| compound | space group | system | theory | remark | result |
|---|---|---|---|---|---|
| Ga<sub>2</sub>O<sub>3</sub> in the amorphous phase | - | O atom (bonded to 3 Ga; 3.39 Å from the defect) (the lower in coupling of 2 such) at interstitial H (charge -1; as a hydroxyl; nearest metals Ga at 2.0 Å, Ga at 2.5 Å, Ga at 2.5 Å, Ga at 3.1 Å and Ga at 3.7 Å) | DFT-r2SCAN | such values missed their lab check; a learned potential made the glass; metals trap two of the electrons, and in HSE06 such forms are almost never as stable as charge +1 | quadrupole coupling C_Q of ¹⁷O 5.63 MHz; field-gradient asymmetry η 0.20 |
| NiAl | Pm-3m, cubic | unsupported 0.72-nm-thick nanosheet with (100) faces, made, 5-atomic-layer slab, Al termination on both surfaces, ordered O overlayer adsorbed on the upper one at a coverage of 6.1 atoms/nm², 300 K, current ∥ [010] | PBEsol on rescaled r²SCAN geometries | not checked against measurements; for the clean film: a slightly lower magnetic state may exist | ratio to the clean film's ballistic conductance (along the same crystal direction) 0.682 |
| amorphous In-Ga-Zn oxide (In:Ga:Zn = 1:1:2) | - | O vacancy (charge +1; the missing O was bonded to 1 In and 2 Ga; nearest metals Ga at 1.8 Å, Ga at 1.8 Å, In at 2.3 Å, Zn at 3.1 Å and Ga at 3.4 Å) | LAK on r²SCAN geometries | not checked against measurements; a learned potential made the glass; this form is never the stable one in HSE06 | standard deviation of the whole ESR pattern from In, Ga and H hyperfine splittings 39.3 mT; standard deviation of the whole ESR pattern from In, Ga and H hyperfine splittings (without the nucleus that adds most) 18.8 mT; participation ratio of the spin (as a share of a cell of about 160 atoms) 0.067 |
| ZrF<sub>4</sub> | P2<sub>1</sub>/c, monoclinic | - | rev-vdW-DF2 | - | shortest F-F distance 2.348 Å; shortest F-Zr distance 2.039 Å |
| gas-phase EI fragmentation pathway GeI<sub>2</sub> + e⁻ → GeI + I⁺ + 2e⁻ | - | - | CCSD(T)//ωB97X-D3(BJ) | not checked against measurements | thermochemical threshold energy at 0 K 12.85 eV |
| gaseous Ni(PH3) | - | name: (phosphine)nickel | ωB97M-V//ωB97X-D3(BJ) | - | ground-state spin multiplicity 1 |
| Mo((CH3)3CN)2(N(CH3)2)2 adsorbed on Mo(110) precovered with 2.3 (CH3)3CN per nm² | - | in-plane cell area 1.75 nm² | rev-vdW-DF2 | this method missed its lab check on clean surfaces | adsorption energy (negative if bound) -1.62 eV; change in adsorption energy from the clean surface (positive if weaker) 3.06 eV |
| Cl-terminated Si(100)-(2×1), one Cl per dimer atom | - | etch step (*Si)GeCl3 + Cl(g) → *Si• + GeCl4(g) (Cl• breaking the last Ge-Si back bond, from the Ge side; once the site has reacted with 2 Cl2; Ge in place of the reacting Si atom), surface area of 1.18 nm² per cell | HSE06-D3(BJ)//r²SCAN+rVV10 with a ωB97M-V cluster correction | r2SCAN+rVV10 missed its lab check on barriers; a lower path may exist; includes the strain of a crowded layer; semilocal DFT tends to lower or remove radicals' barriers | activation barrier (from the adsorbed state) 0.58 eV |
| thermal ALD, film: Mo<sub>3</sub>Si, starting surface: Mo<sub>3</sub>Si(110), Si-terminated, pulse sequence: Mo(C<sub>6</sub>H<sub>6</sub>)<sub>2</sub>, SiH<sub>4</sub> | - | doses: 10 Pa for 2 s then 100 Pa for 10 s, with 5 s purges | a mean-field microkinetic model on optB88-vdW//rev-vdW-DF2 (worse than guessing on published processes) | this model missed its lab check; the model has no sink for the precursor's carbon, so any that stays limits growth; no growth of Mo3Si, with solid SiC favoured; that may be false, as this functional puts deposition too far uphill; the lack of growth may be false, as a ligand can't leave in the model | net Mo growth per cycle (100 °C) 0.00 atoms/nm²; net Si growth per cycle (100 °C) 0.00 atoms/nm²; net Mo growth per cycle (200 °C) 0.00 atoms/nm²; net Si growth per cycle (200 °C) 0.00 atoms/nm² |
| Li_i in a-C:H with 36 at.% H | - | charge state q = +1, lowest-energy site per supercell, averaged over supercells | DFT-r2SCAN | the glass is a bond-switching model | Bader charge of Li 0.90 e; net spin moment 0 μB |
| TiO<sub>2</sub>:Be (anatase, 1 Be_Ti and 1 Be_int in 8 formula units) | - | lowest in energy of the arrangements tried, cell shape and volume relaxed | DFT-PBEsol | the same calculation in r2SCAN+rVV10 missed its lab check; the rutile cell is partly reconstructed; these methods wrongly put other TiO2 phases below rutile | energy relative to the rutile phase 109.7 meV per formula unit |
| bare, unpassivated (110) RuAl | - | surface Ru atom (bonded to 6 Al and 4 Ru, and to O of the adsorbate; level with the adsorbate-free surface's top heavy atom) beside intact adsorbed acetic acid, adsorbed at a surface density of 1.00 × 10¹⁴ per cm² | r²SCAN ΔSCF on r²SCAN+rVV10 geometries | its lab check passed, but had no case like this | core-level Ru 3d5/2 binding-energy shift (relative to the substrate's own line) -0.02 eV; initial-state part of the Ru 3d5/2 shift (relative to the substrate's own line) 0.10 eV; final-state (screening) part of the Ru 3d5/2 shift (relative to the substrate's own line) -0.12 eV |